With r2SCAN on HSE06 geometries, we obtain for Co on Ga's site in wurtzite GaN (space group P63mc) (charge 0, spin 2, about Cs symmetry, nucleus: Ga with 4 N at 1.94 to 1.96 Å, 3.18 Å from the atom with the most spin) a nuclear quadrupole coupling constant (NQCC) of gallium-69 of 2.57 MHz and a net spin within the atom's Voronoi cell of 0.009 electrons.